Simulation summary

1. SrCaHfSnO6 [F-43m, No. 216]: r²SCAN electron DOS mass mde 0.37 m₀, Nc at 300 K 5.6e+18 per cm³, E_CB2 − E_CB1 0.51 eV, hole effective mass 2.0 m₀, hole DOS effective mass 5.7 m₀, VB effective density of states at 300 K 3.4e+20 per cm³
2. NaIn2MoF8 [C2/m, No. 12]: r2SCAN+U nearest-neighbour Mo–F distance 2.05 Å, nearest-neighbour In–F distance 2.11 Å, nearest-neighbour Na–F distance 2.26 Å
3. Li4HfRuO6 [C2, No. 5]: HSE computed Eg (direct) 1.76 eV
4. cobalt monosilicide [P21/c, No. 14]: r²SCAN ε′(633 nm) 12, Im(ε) at 633 nm 20
5. orthorhombic copper germanate: r2SCAN+U electron occupation of the 3d subshell per copper atom 9.2, occupied Cu 3d band center relative to the valence band maximum -3.07 eV, electron occupation of the 4s subshell per germanium atom 0.5, occupied Ge 4s band center relative to the valence band maximum -7.91 eV, electron occupation of the 4p subshell per germanium atom 1.0, occupied Ge 4p band center relative to the valence band maximum -4.81 eV
6. SrCuGaAl [R3m]: r²SCAN position of the reflectivity dip 560 nm, reflectance at the local minimum of the reflection spectrum 41 %
7. Rb2PbCl4 [Pbam, No. 55]: r2SCAN+rVV10 principal EFG component Vzz at the Rb site -2.68 ×10²¹ V/m², asymmetry parameter of the electric field gradient at Rb 0.94, modulus of the rubidium nuclear quadrupole coupling e²Qq/h 8.65 MHz, highest nuclear quadrupole resonance frequency of rubidium 4.92 MHz, principal EFG component Vzz at the Pb site -14.5 ×10²¹ V/m², asymmetry parameter of the electric field gradient at Pb 0.82
8. CeRuIn [C2/m, No. 12]: r²SCAN Im ε_inter at ħω = 0.5 eV 39, Im ε_inter at ħω = 0.75 eV 35, Im ε_inter at ħω = 1 eV 29, Im ε_inter at ħω = 1.25 eV 24, Im ε_inter at ħω = 1.5 eV 22, Im ε_inter at ħω = 2 eV 18
9. RhPt3Cu2 [P4/mmm]: r²SCAN nearest-neighbour Pt–Cu distance 2.64 Å, nearest-neighbour Rh–Pt distance 2.74 Å
10. C14H8N2O8 [Aea2, No. 41]: r2SCAN+rVV10 nearest-neighbour H–O distance 1.00 Å, nearest-neighbour C–H distance 1.08 Å, nearest-neighbour C–O distance 1.22 Å, nearest-neighbour C–N distance 1.33 Å, dNN(C–C) 1.38 Å
11. Ba2Zn [I4/mmm, No. 139]: r2SCAN+rVV10 electron occupation of the 5p subshell per barium atom 6.0, EF-referenced center of mass of the occupied Ba 5p partial DOS -14.31 eV, electron occupation of the 3d subshell per zinc atom 10, EF-referenced center of mass of the occupied Zn 3d partial DOS -7.14 eV
12. Rb2NaAsO4 [P21/m, No. 11]: r²SCAN atomic volume 17.4 Å³/atom
13. Bi(CO3)F [P-62m, No. 189]: r²SCAN computed band-gap energy 3.83 eV
14. HfCuSn [P63mc], 119Sn Mössbauer spectrum: r²SCAN δ(Sn) relative to CaSnO3 or SnO2 1.47 mm/s, Sn quadrupole splitting -0.31 mm/s, principal EFG component Vzz at the Sn site 3.76 ×10²¹ V/m², asymmetry parameter of the electric field gradient at Sn 0.00
15. CuCrTiS4 [Imma, No. 74]: r²SCAN Cu 3d PDOS at EF (states/eV/Cu atom) 0.030, Cr 3d PDOS at EF (states/eV/Cr atom) 0.006, Ti 3d PDOS at EF (states/eV/Ti atom) 0.078, S 3p PDOS at EF (states/eV/S atom) 0.019
16. Zr6SiBi2 [P-62m]: r²SCAN electron occupation of the 4d subshell per zirconium atom 3.2, EF-referenced center of mass of the occupied Zr 4d partial DOS -1.98 eV, electron occupation of the 3p subshell per silicon atom 3.0, EF-referenced center of mass of the occupied Si 3p partial DOS -3.24 eV, electron occupation of the 6s subshell per bismuth atom 1.6, EF-referenced center of mass of the occupied Bi 6s partial DOS -12.10 eV